Simulation summary

1. Mn3Ni7Ge2 (I4/mmm): DFT (r2SCAN) resistivity times mean free path along worst axis 23.4 ×10⁻¹⁶ Ω m², spin polarisation of current 89 %
2. MgPt5Ag2 (I4/mmm): DFT (r2SCAN) resistivity times mean free path along worst axis 29.8 ×10⁻¹⁶ Ω m²
3. Pt5SiAs (P4/mmm): DFT (r2SCAN) resistivity times mean free path along worst axis 17.2 ×10⁻¹⁶ Ω m²
4. PdCu2Zn (P4/mmm): DFT (r2SCAN) resistivity times mean free path along worst axis 19.2 ×10⁻¹⁶ Ω m²
5. PtAsBr (P42/mmc): r2SCAN+rVV10 resistivity times mean free path along worst axis 551 ×10⁻¹⁶ Ω m²
6. Ba2Mg5Ag4 (Fmmm): DFT (r2SCAN) resistivity times mean free path along worst axis 24.6 ×10⁻¹⁶ Ω m²
7. VNiZn (I4mm): DFT (r2SCAN) resistivity times mean free path along worst axis 12.2 ×10⁻¹⁶ Ω m²
8. VNi4Cu3 (I4/mmm): DFT (r2SCAN) resistivity times mean free path along worst axis 12.4 ×10⁻¹⁶ Ω m²
9. Sc2TiNiCu2Al3 (Amm2): DFT (r2SCAN) resistivity times mean free path along worst axis 78.5 ×10⁻¹⁶ Ω m²
10. Y3Ru2Ge3 (Cmcm): DFT (r2SCAN) resistivity times mean free path along worst axis 50.4 ×10⁻¹⁶ Ω m²
11. Zr2Co2Ir2ZnAl (P-4m2): DFT (r2SCAN) resistivity times mean free path along worst axis 19.4 ×10⁻¹⁶ Ω m²
12. NbFe4Al3 (P4/mmm): DFT (r2SCAN) resistivity times mean free path along worst axis 41.9 ×10⁻¹⁶ Ω m²
13. Sc4Ta2C3S3 (C2/c): DFT (r2SCAN) resistivity times mean free path along worst axis 90.4 ×10⁻¹⁶ Ω m²
14. ZrPdAs2 (P4/nmm): DFT (r2SCAN) resistivity times mean free path along worst axis 31.0 ×10⁻¹⁶ Ω m²
15. La3Ag4In2 (C2/m): DFT (r2SCAN) resistivity times mean free path along worst axis 23.7 ×10⁻¹⁶ Ω m²
16. PdPt3Zn7 (Cmcm): DFT (r2SCAN) resistivity times mean free path along worst axis 19.1 ×10⁻¹⁶ Ω m²
17. CrMnPt14 (P4/mmm): DFT (r2SCAN) resistivity times mean free path along worst axis 7.47 ×10⁻¹⁶ Ω m², spin polarisation of current -3 %
18. MgZr2Cu (P4mm): DFT (r2SCAN) resistivity times mean free path along worst axis 20.6 ×10⁻¹⁶ Ω m²
19. MgNiSi (Pnma): DFT (r2SCAN) resistivity times mean free path along worst axis 22.6 ×10⁻¹⁶ Ω m²
20. ScZr2TiO (P4/mmm): DFT (r2SCAN) resistivity times mean free path along worst axis 24.2 ×10⁻¹⁶ Ω m²
21. Ca3Pd2Ag (P4/mmm): DFT (r2SCAN) resistivity times mean free path along worst axis 21.0 ×10⁻¹⁶ Ω m²
22. ScRuAs (Ima2): DFT (r2SCAN) resistivity times mean free path along worst axis 131 ×10⁻¹⁶ Ω m²
23. Y3Ga5 (Cmcm): DFT (r2SCAN) resistivity times mean free path along worst axis 31.6 ×10⁻¹⁶ Ω m²
24. CrCo5As (P4/mmm): DFT (r2SCAN) resistivity times mean free path along worst axis 77.8 ×10⁻¹⁶ Ω m²